DFT results

At the PET-OMat-S (machine-learned potential) level, a (101) slab of SnZr$_{2}$ (space group I4/mcm) (10.9 Å thick film) shows a surface formation energy of 1.39 J/m2.

According to HSE, TaTi$_{3}$C$_{3}$ (space group Cmcm) has an atomic volume of 11.5 Å^3/atom.

According to r²SCAN, a neutral Hf-site vacancy in Nb$_{2}$Ta$_{2}$HfC$_{5}$ (space group R$\bar{3}$m) (supercell size: 40 atoms) has an average nearest-neighbor outward relaxation at the defect site of 0.066 Å and a largest displacement of a host atom of 0.102 Å.

At the GGA-PBEsol level, a (11$\bar{2}$0) slab of Co$_{2}$Mn$_{2}$SiGe (space group P$\bar{6}$m2) (4.0 Å thick film) shows a surface formation energy of 2.11 J/m2.

According to PET-OMat-S (machine-learned potential), SnAg$_{4}$Au$_{4}$ (space group I4/mmm) has a modulus of rigidity (Hill average) of 14.88 GPa, a VRH Young's modulus of 42.45 GPa, an elastic stiffness constant C$_{11}$ of 112.2 GPa, an elastic stiffness constant C$_{12}$ of 80.90 GPa, an elastic stiffness constant C$_{13}$ of 94.06 GPa and an elastic stiffness constant C$_{33}$ of 106.7 GPa.

According to HISS, the (001) surface of MgRh2Si (space group Cmcm) (7.0 Å film) has a theoretical E$_{gap}$ of 0.00 eV.

According to r²SCAN, a neutral Nb-on-Ti antisite in GaMoNbTi (space group P4mm) (supercell size: 32 atoms) has an average DOS within approximately ±0.4 eV of the Fermi level of 0.480 states/eV per atom.

According to HSE, Be$_{4}$Cd$_{2}$Se$_{5}$S (space group P1) has a calculated density of 4.809 g/cm³, a mean nearest-neighbour (NN) spacing of 2.258 Å, a unit cell dimension a of 6.519 Å, a cell parameter along the b axis of 6.632 Å, a c-axis lattice parameter of 6.657 Å and a mean bond length at the S site for 2-fold coordination of 2.143 Å.

According to MACE-MPA-0 (machine-learned potential), InRuMg$_{2}$ (space group P6$_{3}$/mmc) has a lowest zone-centre optic mode frequency (negative when imaginary) of 59.20 cm-1.

According to HSE, a slab cut parallel to the (001) plane of Mo$_{2}$WNb$_{3}$ (~14 Å slab cut parallel to {110} of the cubic parent structure, with Co occupying the outermost Mo sites) (remark: doubtful) has an average DOS within approximately ±0.2 eV of the Fermi level of 0.618 states/eV per atom.

At the DFT-LDA level, a 2D slab of SnZrS$_{4}$ (space group C2/c) (1 monolayer) shows a conduction band minimum below the vacuum level of 5.98 eV.

According to PBEsol+D3(BJ), a (100) slab of Ca$_{2}$PF (space group Pmmn) (9.6 Å thick film) has a work function of 3.24 eV.

At the SCAN+rVV10 level, Zn incorporated on the Cu sublattice in CuAu-ordered AlCuS$_{2}$ (site fraction 1/16) (remark: doubtful: it includes the strain energy of another functional's geometry) shows an energy of substitution of 1.33 eV.

At the HSE level, the (001) surface of Cu2HfS2Se (space group C2/m) (6.6 Å film) shows a surface formation energy of 0.33 J/m2.

At the r²SCAN+SOC level, the (11-20) surface of YbAl2Si2 (space group P-3m1) (16.5 Å film) shows a work function of 3.82 eV.

At the SevenNet-l3i5 (machine-learned potential) level, GaIn$_{4}$AsSb$_{4}$ (space group I$\bar{4}$m2) (remark: without LO-TO splitting) shows a highest phonon wavenumber at q = 0 (without LO–TO splitting) of 190 cm-1.